Computed values

Task: estimate the r²SCAN+SOC result for Si substituting for C (next to 1 Hf, 2 Nb and 3 Ta) in HfTa2Nb2C5 (space group C2/m) (1 in 15).
Answer: average DOS within approximately ±0.4 eV of the Fermi level 0.314 states/eV per atom